DFT results

Within mBEEF, Sr₂GeAl₇ (space group P4̄m2) is found to have a formation energy per atom of -0.28 eV per atom. Within PET-OMAD-S (machine-learned potential), intermetallic TaIr₅Al₄ (space group P4/mmm) is found to have a formation energy per atom of -0.87 eV per atom. Within PET-OMAD-S (machine-learned potential), intermetallic Ta₅NbRh₂ (space group P4̄m2) is found to have a formation energy per atom of -0.30 eV per atom. lanthanum zinc tin silicide (LaZnSn₂Si) (space group I4mm) was studied in MACE-MPA-0 (machine-learned potential), where its formation energy per atom equals -0.25 eV per atom. Within LDA, intermetallic Zr₆AlSn (space group P4/mmm) (remark: doubtful: it includes the strain energy of another functional's geometry) is found to have a formation energy per atom of -0.36 eV per atom. Rb2HfCl6 (space group P-3m1) was studied in r2SCAN, where its formation energy per atom equals -2.29 eV per atom. Within LDA, yttrium rhodium telluride (YRhTe) (space group F4̄3m) is found to have a formation energy per atom of -1.18 eV per atom. AlSeF (space group C2/m) was studied in HSE06+D3(BJ), where its formation energy per atom equals -2.01 eV per atom. Within LDA, iridium indium aluminum boride (Ir₄In₄AlB) (space group C2/m) (remark: doubtful: it includes the strain energy of another functional's geometry) is found to have a formation energy per atom of -0.32 eV per atom. Within PET-OMAD-S (machine-learned potential), Si₃Ge₁₁ (space group R3m) is found to have a formation energy per atom of 0.01 eV per atom. Within SCAN, ZrPd6In (space group P4/mmm) (remark: doubtful: it includes the strain energy of another functional's geometry) is found to have a formation energy per atom of -0.73 eV per atom. Within r2SCAN, ScInCO (space group R3̄m) is found to have a formation energy per atom of -1.29 eV per atom. Within AM05, silver gold oxide (Ag₃Au₃O₄) (space group R3̄m) is found to have a formation energy per atom of 0.10 eV per atom. Within r2SCAN, beryllium sodium tin sulfide (BeNa₂SnS₄) (space group I4̄) is found to have a formation energy per atom of -1.06 eV per atom. zinc mercury sulfide (ZnHgS₂) (space group P3m1) was studied in r2SCAN, where its formation energy per atom equals -0.57 eV per atom. Within WC, CsNa2LaI6 (space group R3) is found to have a formation energy per atom of -1.71 eV per atom. Within r²SCAN+D3(BJ)-ATM, K₂NbO₃F (space group I4mm) (remark: doubtful: it includes the strain energy of another functional's geometry) is found to have a formation energy per atom of -2.85 eV per atom. V₂CSn (space group R3̄m) was studied in optB86b-vdW, where its formation energy per atom equals -0.39 eV per atom. Ag₄TeSe (space group P4mm) was studied in rVV10, where its formation energy per atom equals 0.00 eV per atom. In₃Ga₄SbAs₆ (space group Cm) was studied in AM05 (remark: doubtful: it includes the strain energy of another functional's geometry), where its formation energy per atom equals -0.23 eV per atom. Within HSE06, magnesium lead sulfide (MgPb₄S₅) (space group R3m) is found to have a formation energy per atom of -0.60 eV per atom. Cs₂SeN₂ (space group R3̄m) was studied in MS-PBEl, where its formation energy per atom equals -0.63 eV per atom. platinum palladium silicide (PtPd₂Si₂) (space group P4/mbm) was studied in WC (remark: doubtful: it includes the strain energy of another functional's geometry), where its formation energy per atom equals -0.55 eV per atom. yttrium bismuth oxide (YBiO₄) (space group P2/c) was studied in PBEsol, where its formation energy per atom equals -2.09 eV per atom. Within r2SCAN, KLiCdS2 (space group I-4m2) is found to have a formation energy per atom of -1.22 eV per atom. Na₂LiH₃I₂ClBr₃ (space group P1) was studied in r2SCAN, where its formation energy per atom equals -1.01 eV per atom. tungsten titanium silicide (WTiSi₂) (space group Imm2) was studied in vdW-DF-cx (remark: doubtful: it includes the strain energy of another functional's geometry), where its formation energy per atom equals -0.34 eV per atom. Within PET-OMAD-S (machine-learned potential), SrAuZn3 (space group I4mm) is found to have a formation energy per atom of -0.36 eV per atom. Hf4RhAu (space group P4/mmm) was studied in r²SCAN+SOC, where its formation energy per atom equals -0.56 eV per atom. Ta2VSi2Ge (space group Cmmm) was studied in MACE-MPA-0 (machine-learned potential), where its formation energy per atom equals -0.18 eV per atom. Within mBEEF, strontium cadmium sulfide (Sr₃CdS₄) (space group Pm3̄m) is found to have a formation energy per atom of -1.91 eV per atom. Be₂GeSiAs₄ (space group I4̄) was studied in PBEsol, where its formation energy per atom equals -0.18 eV per atom.